First-principles data

Task: estimate the HSE result for SiSn in P3m1 (-1.2% biaxial strain in the (10-10) plane).
Answer: computed energy gap 0.0 eV

Q: What does GGA-PBEsol give for Al5Ga2InN8 in Pm?
A: The computed energy gap is 2.6 eV.

Q: What does vdW-DF-cx give for HfZrNiS4 in Cm (+2% biaxial strain in the (001) plane) (remark: doubtful: the gap is so narrow that the bands may be crossed or inverted)?
A: The computed energy gap is 0.1 eV.

Task: estimate the HSE result for AuAg3In2 in Amm2.
Answer: computed energy gap 0.0 eV

Task: estimate the RS-DDH result for BrPZn2 in I-42d.
Answer: computed energy gap 3.0 eV

Q: What does DD-RSH-CAM give for Al5As4Sb in I-4m2 (+1% [001] uniaxial strain, lateral dimensions fixed)?
A: The computed energy gap is 1.9 eV.

Q: What does WC give for CuLiNaPS4 in I-4?
A: The computed energy gap is 2.0 eV.

Task: estimate the HSE12s result for AlAsNi6 in P4/mmm.
Answer: computed energy gap 0.0 eV

Task: estimate the HSE result for As7Ga3In4 in R3m.
Answer: computed energy gap 0.4 eV

Q: What does DD-PBE0 give for MgTe in F-43m?
A: The computed energy gap is 3.6 eV.
When it is measured, the band gap is 3.4 eV (zincblende, direct, low temperature).

Task: estimate the r2SCAN-L result for CHf2S in R-3m.
Answer: computed energy gap 0.0 eV

Task: estimate the HSE result for CLaSi2Ti2 in P4/mmm.
Answer: computed energy gap 0.0 eV

Task: estimate the HSE result for InN3Sc2 in Immm.
Answer: computed energy gap 2.3 eV

Q: What does HSE give for Hf2In3La in P4/mmm?
A: The computed energy gap is 0.0 eV.

Q: What does GGA-PBEsol give for CuInNiZr in F-43m?
A: The computed energy gap is 0.0 eV.

Task: estimate the HSE result for C3Nb4 in C2/m.
Answer: computed energy gap 0.0 eV